Computed values

- La3N2S in P-3m1: LDA average DOS within approximately ±0.4 eV of the Fermi level 0.225 states/eV per atom
- SiO2 in P6_322, Ir_{Si}, 1 in 12: HSE06 (remark: doubtful) calculated widest DOS gap near the Fermi level EF 2.386 eV [observed: undoped SiO2 (phase not stated): band gap 9.0 eV (300 K)]
- Y4CoCu3 in Pmm2, Pd_{Cu} (site 3 of 3), 1 in 12: r²SCAN average DOS within approximately ±0.4 eV of the Fermi level 0.787 states/eV per atom
- Li2AlBS4 in I-4, Be_{B}, 1 in 8: GGA-PBEsol (remark: doubtful: the moment doesn't fit the electron count, so bands are partly filled on this k-mesh) total magnetic moment per cell 0.717 μ_B, largest atomic spin magnetic moment 0.044 μ_B